Computed values

* Si, N_Si–C_i, net spin 0 μB at charge +1 and 1 μB at charge 0: DFT-HSE06 (remark: other motions may carry the capture; the carrier changes its orbital on the way; such barriers missed their lab check, and real ones can be far lower) ΔEb for e⁻ capture (Marcus), initial charge state +1 0.30 eV
* AlN, Ga_Al–Hf_Al, charge 0, spin 1/2, about C1 symmetry, nucleus: Al with 4 N at 1.87 to 1.90 Å, 5.34 Å from the atom with the most spin: DFT-HSE06 ²⁷Al quadrupolar coupling constant 2.32 MHz, η 0.67, site spin magnetisation (Voronoi-cell integration) 0.007 electrons, s-orbital spin population in the atom's PAW sphere 0.003 electrons, p-orbital spin population in the atom's PAW sphere 0.002 electrons, d-orbital spin population in the atom's PAW sphere 0.001 electrons
* amorphous oxide of In and Zn in the atomic ratio 1:1, O atom (bonded to 1 In and 3 Zn at 1.99 to 2.10 Å), defect-free, quenched sample 7: LAK on r2SCAN geometries (remark: such values missed their lab check; a learned potential made the glass; the sign means little, as η is near 1) ¹⁷O quadrupole coupling C_Q (eQV_zz/h) -2.66 MHz
* amorphous multicomponent oxide with In, Ga and Zn cations in a mole ratio of 5:1:3, O atom (bonded to 3 In and 1 Zn; 3.84 Å from the defect) at interstitial H (charge +1; as a hydroxyl; nearest metals Zn at 2.4 Å, Zn at 2.5 Å, Zn at 2.5 Å, In at 2.6 Å and In at 2.7 Å): HSE06 on r2SCAN geometries (remark: such values missed their lab check; a learned potential made the glass; the structure isn't a minimum in HSE06; includes a lasting rearrangement of the glass) ¹⁷O quadrupole coupling C_Q (eQV_zz/h) -2.86 MHz
* a free-standing (100) film of 6 cation layers cut from polar orthorhombic (Pca21) ZrO2, polar axis c, with 2 HCl taken up on each face per 26 Å² cell: one-shot HSE06 on r2SCAN+rVV10 orbitals and geometries (remark: not checked against measurements; the bare film is only metastable) average adsorption energy E_ads per HCl molecule, referenced to the clean slab (negative if favourable) -1.110 eV
* InGaZnO4 (P2/m), N on O's site next to Si on Ga's site, with its cations ordered, on the O site with 2 Ga + 2 Zn neighbours at a mean 2.03 Å, net spin 1 μB at charge +3 and 0 μB at charge +2: HISS (remark: the pair isn't bound at some charges; such barriers missed their lab check, and real ones can be far lower) ΔEb for electron capture, q = +3 (classical, from potential energy curves along the configuration coordinate) 0.15 eV, ΔEb for e⁻ capture (Marcus), initial charge state +3 0.12 eV, ΔEb for hole capture, q = +2 (classical, from potential energy curves along the configuration coordinate) 0.05 eV, Marcus barrier for valence-band hole capture by the +2 charge state 0.04 eV
* (001)-oriented rock-salt MgO/ZnO superlattice, 3 and 1 cation planes in turn, stress-free, space group P4/mmm: DFT-PBEsol (remark: not checked against measurements) wavenumber of the lowest-lying optic mode at the Brillouin-zone centre (16-atom cell, no LO–TO splitting) 144 1/cm, ω_max(Γ) (optical modes, 16-atom cell, no LO-TO splitting) 600 1/cm
* La:ZrO2 in the antipolar Pbca phase, 6.25 cation% La, with compensating V_O on 1.56% of O sites, clamped to the polar phase's (111) plane at +3% biaxial strain, in its own lowest orientation, one quasi-random Zr30La2O63 cell: DFT-r2SCAN (remark: not checked against measurements) calculated Eg (counting any defect levels) 4.1 eV
* crystalline FeF3 (R-3c), etch reaction FeF3(s) + 2 CH4(g) → FeF(CH3)2(g) + 2 HF(g): ωB97M-V//r2SCAN+rVV10 (remark: only r2SCAN+rVV10 has a lab check's verdict) net reaction energy per atom removed 5.44 eV
* Ti_Mo substitutional defect at the (103) symmetric [010]-tilt grain boundary in C11b MoSi2, one solute atom per 0.99 nm²: DFT-r2SCAN (remark: not checked against measurements) energy of the solute at its most stable segregation site minus that on a substitutional site in bulk MoSi2 -0.54 eV
* N-vacancy defect near the interface of pseudomorphically strained Al0.5Ga0.5N on GaN(0001), 1.0 Å into the Al0.5Ga0.5N from interface 1, the Ga face, (0001), of GaN against Al0.5Ga0.5N, total charge +2, reaction: H in the N vacancy → the vacancy + H on a nearby anion: r2SCAN + harmonic transition-state theory (remark: one path at one site in one model; only H's modes are counted; no tunnelling; not checked against measurements) KIE (kH/kD) of the forward reaction at 125 °C 1.1, KIE (kH/kD) of the forward reaction at 400 °C 1.3
* amorphous In-Zn oxide (In:Zn = 2:1), O atom (bonded to 2 In and 2 Zn; 2.52 Å from the defect) at an O vacancy holding one H (charge -1; as H on metal; the missing O was bonded to 3 In and 1 Zn; nearest metals In at 1.9 Å, In at 2.1 Å, In at 2.6 Å, Zn at 2.7 Å and In at 2.9 Å): LAK on r2SCAN geometries (remark: such values missed their lab check; a learned potential made the glass; it may ionize in a larger cell; metals trap two of the electrons, and in HSE06 such forms are almost never as stable as charge +1) ¹⁷O quadrupole coupling C_Q (eQV_zz/h) 2.81 MHz
* La-substituted HfO2 in the monoclinic P21/c structure (6.25% of cation sites, filled layer by layer in adjacent planes normal to the polar phase's c axis) with charge-balancing vacancies on 1.56% of the O sublattice, stress-free, Hf30La2O63 cell: DFT-HSE06 average clamped static dielectric constant 17.8, minimum principal value of the static relative permittivity tensor at fixed strain 15.2, intermediate principal component of the static permittivity tensor (clamped) 18.1, largest principal low-frequency dielectric constant, clamped (fixed strain) 20.1
* amorphous oxide of In and Zn in the atomic ratio 1:2, O atom (bonded to 1 In and 2 Zn; to 1 In and 3 Zn without the defect; 1.48 Å from the defect) at interstitial H (charge +1; as a hydroxyl; nearest metals Zn at 2.3 Å, Zn at 2.4 Å, Zn at 2.5 Å, In at 2.6 Å and Zn at 2.7 Å): DFT-r2SCAN (remark: not checked against measurements; a learned potential made the glass; includes a lasting rearrangement of the glass; without the cell's charged background, about 0.2 eV higher per unit of positive charge; with the core hole its sign may differ) O 1s binding energy shift without final-state effects, relative to the O average in the defect-free film 0.07 eV, initial-state ΔBE(O 1s) vs. the same atom without the defect 0.20 eV
* gaseous WCl5(thf)⁻, triplet, anion of: pentachloro(tetrahydrofuran)tungsten: PBE0-D3(BJ)//ωB97X-D3(BJ) (remark: the singlet is spin-contaminated, so the true gap is probably about twice this) E(singlet) − E(triplet) 0.33 eV
* rock-salt SrO with 2 Be for Sr in 16 formula units, one quasi-random cell, stress-free, space group P-1: r2SCAN+rVV10 (remark: not checked against measurements) effective coordination number of Sr 5.6, Δr_max(Sr) from the ideal site 0.33 angstrom, Δr_max(O) from the ideal site 0.64 angstrom
* argutite (GeO2), Au_i: DFT-r2SCAN Bader charge of the Au atom in charge state +5 1.67 e, Bader charge of the Au atom in charge state +4 1.42 e, Bader charge of the Au atom in charge state +3 1.26 e, Bader charge of the Au atom in charge state +2 0.86 e, Bader charge of the Au atom in charge state +1 0.45 e
* initially bare monoclinic HfO2 (-111) surface at a HBr coverage of 5.3 nm⁻², removal of one surface atom as H2O(g), 1.31 nm² cell: r2SCAN+rVV10 (remark: not checked against measurements; a rebuilt layer, which a real surface needn't reach; an upper bound) lowest-energy removal cost among the sites examined, any ligands taken off the surface 1.32 eV
* interstitial O near the interface of amorphous HfO2 on amorphous SiO2, 4.0 Å into the amorphous SiO2 from interface 1, bonded to 2 O at charge +2, bonded to 3 Hf at charge -2: DFT-r2SCAN (remark: one site in one model; a metastable level in HSE06; the defect moves or rebonds away from this site; its depth differs with its charge; the same calculation in HSE06 missed its lab check) 0/-1 trap level above the valence band edge of amorphous HfO2 0.87 eV
* Zn:Hf0.5Zr0.5O2 in the antipolar Pbca phase, 3.12 cation% Zn, with compensating V_O on 1.56% of O sites, clamped to the polar phase's (111) plane at +2% biaxial strain, in its own lowest orientation, one quasi-random Zr16Hf15ZnO63 cell: DFT-r2SCAN (remark: not checked against measurements) energy relative to the polar o-phase (Pca2_1) film 5.8 meV per formula unit
* Sc2O3 glass, reaction Sc-O + HF → Sc-F + H-O of one molecule with one Sc-O bond, at one 2.03 Å bond picked as typical, with the attacked Sc bonded to 6 O, and the leaving O to 4 Sc at angles of 92°, 98° and 119° to the bond, before the molecule comes: r2SCAN+rVV10 (remark: a learned potential made the glass) net atomic charge on the attacked Sc (Bader) 2.07 e, QTAIM charge of the leaving O atom -1.37 e
* anatase-phase TiO2 (space group I41/amd) with 3.12% of the Ti atoms replaced by W (9.1×10²⁰ cm⁻³), periodic array of neutral dopants, at the undoped r2SCAN lattice, no spin-orbit coupling: DFT-r2SCAN (remark: not checked against measurements) ratio of doped to pristine band group velocity at the Fermi level, with supercell folding corrected for 0.97, unfolded spectral weight at the Fermi wave vector kF 95 %, tungsten admixture in the band at the Fermi energy 9.2 %, host band weight on the substitution site before doping (at the Fermi surface) 3.0 %
* the reaction SiF2N(CH3)2* → SiFN(CH3)2* + F* on Ni/Si-terminated NiSi(010) (axes b < a < c): RPBE//rev-vdW-DF2 barrier height from the adsorbed reactant to the transition state 0.55 eV
* Ta5N6 (P63/mcm), interstitial C, most stable site, C takes a site of N and pushes that atom out, C next to 1 N, host N displaced off the lattice sites, C taken from diamond: r2SCAN+rVV10 on rescaled r2SCAN geometries (remark: not checked against measurements; the real crystal is probably full of vacancies, unlike this ideal one) heat of solution without zero-point correction 3.80 eV
* β-Ga2O3 (C2/m), C_O–Mg_Ga, charge +2, spin 1/2, on the O site with 3 Ga at a mean 1.91 Å and the Ga site with 6 O at a mean 2.00 Å, about C1 symmetry, nucleus: Ga with 4 O at 1.79 to 1.94 Å, 2.67 Å from the atom with the most spin: DD-PBE0 on HSE06 geometries ⁶⁹Ga quadrupole coupling constant 38.4 MHz, site spin magnetisation (Voronoi-cell integration) 0.008 electrons
* fifth intermediate in the aqueous cleavage of the Si-N bond of SiF2-NH in the ring SiF2NH(SiH2NH) (a cluster model of silicon nitride) by water (helped by H3PO4), 3 further explicit waters, etchant at 1 mol/L, associative path; at this point: adduct: B3LYP-D4/C-PCM d(Si–N) for the bond to the leaving group 1.988 angstrom
* near-interface V_O–H complex for SiO2 on strain-relaxed Si0.5Ge0.5(001), 0.0 Å into the amorphous SiO2 from interface 1: DFT-r2SCAN (remark: one site in one model; not checked against measurements) binding energy of H relative to an interstitial H 8.6 Å into the Si0.5Ge0.5, EF at the VBM of Si0.5Ge0.5 (positive = bound) 0.44 eV, ΔEb (positive if bound) with respect to H_i 8.6 Å deep in the Si0.5Ge0.5, EF at midgap(Si0.5Ge0.5) 0.51 eV, dissociation energy to interstitial H 8.6 Å inside the Si0.5Ge0.5, Fermi level at the bottom of the Si0.5Ge0.5 conduction band 0.51 eV
* CaF2 (Fm-3m), migration of the magnesium interstitial, path: the lowest for long-range travel, charge +2: DFT-HSE06 (remark: not checked against measurements) migration barrier 1.98 eV
* F-43m BP with [O_P] = 1.3×10²¹ cm⁻³ (3.12% of P sites), periodic array of neutral dopants, at the undoped r2SCAN lattice, site symmetry 3m, no spin-orbit coupling: HSE06 on r2SCAN geometries (remark: not checked against measurements) ΔE on doping, lowest split VBM level (majority spin) -0.223 eV, share of the majority-spin VBM spectral weight carried by the lowest split level 21 %, doping-induced energy shift of the second-lowest VBM sublevel, majority spin -0.126 eV, majority-spin spectral weight carried by the second-lowest level arising from the splitting of the valence band maximum (VBM) 63 %, ΔE of the third-lowest VBM-derived level on doping, majority spin 0.493 eV, SW of the third-lowest valence-band-edge sublevel, majority spin 10 %
* zero-bias junction of w-AlN(0001) with Ti-terminated TiN(111) on both sides, 8 cation planes thick, rock-salt TiN strained to fit the film, abrupt single-domain model, with 1/3 N removed for each outermost cation at its top interface, polarized toward the top interface: RPBE on r2SCAN+rVV10 geometries (remark: not checked against measurements; sensitive to spin; sensitive to spin in the reference capacitor) top-contact Schottky barrier for electrons minus that of the stoichiometric contact -0.57 eV
* a bilayer of GaSe-type GaInS2 (S-In-Ga-S from the bottom) on GaSe-type GaInS2 (S-Ga-In-S from the bottom) midway between AbbA BaaB and AbbA CbbC stacking, sites lettered from the bottom, anions in capitals: r2SCAN+rVV10 (remark: not checked against measurements) energy difference from the AbbA BaaB stacking 16.62 meV per unit cell, vdW gap d_vdW (atomic plane to atomic plane) 3.204 angstrom
* Si vacancy near the Al2O3/4H-SiC(0001) interface, 5.9 Å into the 4H-SiC from interface 1, the Si face, (0001), of 4H-SiC against Al2O3, at a site bonded to 4 C: DFT-HSE06 (remark: one site in one model; this method missed its lab check) vertical transition level for charge -2 to -3 above the VBM of 4H-SiC 3.03 eV, relaxation energy after the vertical transition from charge -2 to -3 0.34 eV, vertical transition level for charge -3 to -2 above the VBM of 4H-SiC 2.35 eV, relaxation energy after the vertical transition from charge -3 to -2 0.34 eV, ΔQ (-2/-3) 0.9 amu^½ Å